TaNbCN (space group R3m) (+1.5% biaxial strain in the (11-20) plane) was studied in DFT (LDA), where its density of states within about 0.2 eV of the Fermi level equals 0.301 states/eV per atom, its mean Fermi velocity equals 7.715 10⁵ m/s, its energy relative to the unstrained cell equals 9.520 meV/atom and its mean in-plane stress, positive in tension equals 9.346 GPa. niobium arsenide (space group P63/mmc) was studied in DFT-PBE, where its density of states within about 0.2 eV of the Fermi level equals 0.415 states/eV per atom, its mean Fermi velocity equals 3.149 10⁵ m/s, its shear modulus (Hill average) equals 91.86 GPa, its Young's modulus (Hill average) equals 230.9 GPa and its energy relative to the I41md structure equals 56.78 meV/atom.